r2SCAN run on Ga₄Cu₂La₃ (space group Cm, #8) finished: electrons per atom (filled shells, La 5d) = 2.2, band centre from the Fermi level (filled shells, La 5d) = -2.18 eV, electrons per atom (filled shells, La 4f) = 0.2, band centre from the Fermi level (filled shells, La 4f) = -1.45 eV, electrons per atom (filled shells, Cu 3d) = 9.7, band centre from the Fermi level (filled shells, Cu 3d) = -2.96 eV
r2SCAN run on Al₆Ga₅Zn (space group C2/m, #12) finished: electrons per atom (filled shells, Al 3p) = 2.0, band centre from the Fermi level (filled shells, Al 3p) = -4.80 eV
r2SCAN run on Y3MgIn2 (space group Cmmm) finished: electrons per atom (filled shells, Y 4d) = 2.2, band centre from the Fermi level (filled shells, Y 4d) = -1.62 eV, electrons per atom (filled shells, In 5s) = 1.2, band centre from the Fermi level (filled shells, In 5s) = -5.83 eV, electrons per atom (filled shells, In 5p) = 2.5, band centre from the Fermi level (filled shells, In 5p) = -1.97 eV
r2SCAN+rVV10 run on CaNaK₂I₅ (space group Cmc2₁, #36) finished: electrons per atom (filled shells, K 3p) = 6.0, band centre from the valence band top (filled shells, K 3p) = -12.65 eV, electrons per atom (filled shells, I 5p) = 5.7, band centre from the valence band top (filled shells, I 5p) = -1.02 eV
r2SCAN run on SrRhAs (space group I41md) finished: electrons per atom (filled shells, Rh 4d) = 8.6, band centre from the Fermi level (filled shells, Rh 4d) = -2.19 eV, electrons per atom (filled shells, As 4s) = 1.7, band centre from the Fermi level (filled shells, As 4s) = -11.24 eV, electrons per atom (filled shells, As 4p) = 4.0, band centre from the Fermi level (filled shells, As 4p) = -3.31 eV
r2SCAN run on CuAg₆Se₄ (space group I4̄2m, #121) finished: electrons per atom (filled shells, Ag 4d) = 9.8, band centre from the Fermi level (filled shells, Ag 4d) = -4.03 eV, electrons per atom (filled shells, Cu 3d) = 9.8, band centre from the Fermi level (filled shells, Cu 3d) = -2.14 eV, electrons per atom (filled shells, Se 4p) = 4.8, band centre from the Fermi level (filled shells, Se 4p) = -3.15 eV
r2SCAN run on AlCr₄B₆ MAB phase finished: electrons per atom (filled shells, Cr 3d) = 5.2, band centre from the Fermi level (filled shells, Cr 3d) = -2.68 eV, electrons per atom (filled shells, Al 3p) = 2.0, band centre from the Fermi level (filled shells, Al 3p) = -4.46 eV, electrons per atom (filled shells, B 2p) = 2.6, band centre from the Fermi level (filled shells, B 2p) = -5.88 eV
r2SCAN+U run on Np₂O₄F (space group C2/m, #12) finished: electrons per atom (filled shells, F 2p) = 5.4, band centre from the Fermi level (filled shells, F 2p) = -4.39 eV
r2SCAN+rVV10 run on C₁₄H₁₇FN₂O₂S (space group P2₁, #4) finished: electrons per atom (filled shells, C 2p) = 2.8, band centre from the valence band top (filled shells, C 2p) = -4.98 eV, electrons per atom (filled shells, H 1s) = 0.7, band centre from the valence band top (filled shells, H 1s) = -5.09 eV, electrons per atom (filled shells, O 2p) = 4.7, band centre from the valence band top (filled shells, O 2p) = -3.23 eV
r2SCAN+rVV10 run on AuPd₂AgF₈ (space group P1̄, #2) finished: electrons per atom (filled shells, F 2p) = 5.6, band centre from the valence band top (filled shells, F 2p) = -4.74 eV
r2SCAN+U run on CrMnCoO₄ (space group Imma, #74) finished: electrons per atom (filled shells, O 2p) = 5.1, band centre from the valence band top (filled shells, O 2p) = -3.94 eV
r2SCAN run on Sc2CuAl9 (space group P4/mmm) finished: electrons per atom (filled shells, Sc 3d) = 2.2, band centre from the Fermi level (filled shells, Sc 3d) = -2.16 eV, electrons per atom (filled shells, Cu 3d) = 9.7, band centre from the Fermi level (filled shells, Cu 3d) = -4.04 eV, electrons per atom (filled shells, Al 3p) = 2.2, band centre from the Fermi level (filled shells, Al 3p) = -4.06 eV
r2SCAN+U run on WFr₃F₇ (space group P4/mbm, #127) finished: electrons per atom (filled shells, W 5d) = 3.3, band centre from the valence band top (filled shells, W 5d) = -3.97 eV, electrons per atom (filled shells, F 2p) = 5.7, band centre from the valence band top (filled shells, F 2p) = -4.55 eV
r2SCAN run on GaAgSrGe₂ (space group I4̄m2, #119) finished: electrons per atom (filled shells, Ag 4d) = 9.8, band centre from the Fermi level (filled shells, Ag 4d) = -5.48 eV, electrons per atom (filled shells, Ga 4s) = 1.3, band centre from the Fermi level (filled shells, Ga 4s) = -6.55 eV, electrons per atom (filled shells, Ga 4p) = 2.1, band centre from the Fermi level (filled shells, Ga 4p) = -4.34 eV
r2SCAN run on Ga₆Au₃Ba₂ (space group P6̄2m, #189) finished: electrons per atom (filled shells, Ba 5p) = 5.9, band centre from the Fermi level (filled shells, Ba 5p) = -13.45 eV, electrons per atom (filled shells, Au 5d) = 9.6, band centre from the Fermi level (filled shells, Au 5d) = -4.98 eV, electrons per atom (filled shells, Ga 4s) = 1.3, band centre from the Fermi level (filled shells, Ga 4s) = -5.90 eV
r2SCAN run on Ti3Co2Au (space group P4/mmm) finished: electrons per atom (filled shells, Ti 3d) = 2.9, band centre from the Fermi level (filled shells, Ti 3d) = -1.99 eV, electrons per atom (filled shells, Co 3d) = 7.8, band centre from the Fermi level (filled shells, Co 3d) = -2.52 eV, electrons per atom (filled shells, Au 5d) = 9.6, band centre from the Fermi level (filled shells, Au 5d) = -5.31 eV